compound & space group & system & method & remark & result & measured \\
\hline
GaAl$_2$B$_2$N$_5$ & Imm2, #44 & - & PET-OMAD-S (machine-learned potential) & without LO-TO splitting & highest optical phonon frequency at Γ 982 cm-1 & - \\
A15 Ta$_3$Si & Pm$\bar{3}$n, #223 & - & PET-MAD-S 1.6 (machine-learned potential) & - & ω$_{max}$(Γ) of the simulation cell 268.5 cm-1 & - \\
SrRuRhP2 & I-4m2 & - & r2SCAN & - & ρ(300 K) 28.9 micro-ohm cm & - \\
LaScNi2Sn2 & P-3m1 & at 2 GPa & OFR2 & - & D(E) averaged from about 0.2 eV below to about 0.2 eV above E$_F$ 0.439 states/eV per atom & - \\
Co$_2$Si & Fm$\bar{3}$m, #225 & with the lattice vectors of Ir$_2$Si & HSE06 & - & calculated band gap 0.00 eV & unstrained Co2Si (Pnma): band gap = 0 eV (metallic, no gap) \\
Mg$_2$SnO$_4$ & Pbam, #55 & - & SOGGA & - & E$_{form}$ -2.30 eV per atom & - \\
Ir$_3$Si$_2$Al & P4/mmm, #123 & - & r2SCAN-L & - & E$_{form}$ -0.47 eV per atom & - \\
RbKPtF$_6$ & P312, #149 & - & SOGGA & - & lowest q = 0 optical phonon frequency ν$_{opt}$ (minus sign if imaginary) -35.07 cm-1 & - \\